Zr solute at the Σ11 (113)/[1-10] symmetrical tilt grain boundary of bcc Mo, most favorable segregation site, 1 solute per 0.99 nm²; DFT (r2SCAN); d_min(Zr-Mo) at the Zr solute 2.77 angstrom; Bader charge of the Zr solute 1.46 e; Hirshfeld magnetic moment on the Zr solute atom 0.00 Bohr magnetons; Voronoi polyhedral volume of the Zr solute atom 20.7 Å³